{"compound": "TaVO5", "space_group": "P21/m", "system": "+2.25% shear strain between [100] and [010]", "method": "SCAN", "remark": "doubtful", "electron effective mass m* [m_0]": 3.86}
{"compound": "Ni3Cu3Sn2", "space_group": "Amm2", "method": "DFT-PBEsol", "average DOS within approximately ±0.2 eV of the Fermi level [states/eV per atom]": 0.548}
{"compound": "GeBiInTe4", "system": "atomically thin sheet", "method": "DFT-PBEsol", "remark": "doubtful", "vacuum work function [eV]": 4.4}
{"compound": "Ba2CdHgSe4", "space_group": "Pmn21", "method": "MACE-MPA-0 (machine-learned potential)", "atomic volume [Å3/atom]": 32}
{"compound": "CoAuGa2Al2", "space_group": "R-3m", "method": "DFT-r2SCAN", "calculated electronic band gap [eV]": 0.0}
{"compound": "HgAg6Cl8", "space_group": "Fm-3m", "method": "GFN1-xTB (tight binding)", "Voigt–Reuss–Hill shear modulus [GPa]": 12.49, "isotropic Young's modulus in the Voigt–Reuss–Hill (VRH) scheme [GPa]": 34.71, "c11 [GPa]": 84.10, "c12 [GPa]": 36.50, "c44 [GPa]": 7.87}
{"compound": "BaSrHf2O6", "space_group": "P4/mmm", "system": "+0.8% biaxial strain in the (110) plane", "method": "PET-OMat-S+D3(BJ) (machine-learned potential)", "atomic volume [Å3/atom]": 14}
{"compound": "CuCoCrO4", "space_group": "Cmcm", "method": "PBE+U", "largest local magnetic moment (spin contribution) [Bohr magnetons]": 2.660}
{"compound": "InNbC2", "space_group": "P63mc", "system": "on the lattice of InVC2", "method": "DFT-PBE", "electron effective mass m* [m_0]": 0.35}
{"compound": "LuTaPtZn", "space_group": "P4mm", "system": "on the lattice of ZrTaPtZn", "method": "DFT-PBEsol", "calculated electronic band gap [eV]": 0.0}
{"compound": "In4PAs2Sb", "space_group": "Amm2", "method": "PET-OMat-S (machine-learned potential)", "compression modulus [GPa]": 46}
{"compound": "Cs2NaBiF6", "space_group": "P4/mmm", "method": "PET-MAD-S 1.6 (machine-learned potential)", "Voigt–Reuss–Hill shear modulus [GPa]": 21.65, "isotropic Young's modulus in the Voigt–Reuss–Hill (VRH) scheme [GPa]": 54.14, "c11 [GPa]": 111.0, "c12 [GPa]": 20.99, "c13 [GPa]": 15.28, "c33 [GPa]": 39.83}